When a P63/mmc Mg(0001)/F-43m InP(111)A stack, lattice match 2 is calculated with r2SCAN+rVV10 (remark: this method failed a lab check: work of separation), the work of separation is 1.30 J/m².
We ran r2SCAN+rVV10 with HSE06 band edges on P-6c2 BaTiSi3O9(0001) on Fd-3m Ge(111) and found that its valence offset (film less substrate) is -3.47 eV and its conduction offset (film less substrate) is 0.927 eV.
When Fm-3m LiF(100) on Pmna PdP2O6(210) is calculated with r2SCAN+rVV10 with HSE06 band edges, the valence offset (film less substrate) is -0.409 eV and the conduction offset (film less substrate) is 7.49 eV.
We ran r2SCAN+rVV10 with HSE06 band edges on Ag(111) on HfO2(100) (polar orthorhombic hafnia structure) and found that its electron barrier is 1.71 eV.